Calculated properties

Task: estimate the phonons alone in r2SCAN, at 300 K result for YPd5Al2 [I4/mmm].
Answer: electronic mean free path ℓ at T = 300 K from r²SCAN, with any spin–orbit coupling correction included 26.7 nm and ρ_ph(300 K) from r2SCAN with any SOC correction 9.23 uOhm cm

Q: What does phonons alone in r2SCAN, at 300 K give for Sr2AgAl3 [Cm]?
A: The electronic mean free path ℓ at T = 300 K from r²SCAN, with any spin–orbit coupling correction included is 5.1 nm and the resistivity due to electron-phonon scattering at 300 K is 48.78 uOhm cm.

Q: What does phonons alone in r2SCAN, at 300 K give for ScTi2N3 [P-3m1]?
A: The electronic mean free path ℓ at T = 300 K from r²SCAN, with any spin–orbit coupling correction included is 4.8 nm and the ρ_ph(300 K) from r2SCAN with any SOC correction is 27.20 uOhm cm.

Task: estimate the phonons alone in r2SCAN, at 300 K result for ScZr2N3 [P-3m1].
Answer: electronic mean free path ℓ at T = 300 K from r²SCAN, with any spin–orbit coupling correction included 6.3 nm and ρ_ph(300 K) from r2SCAN with any SOC correction 17.07 uOhm cm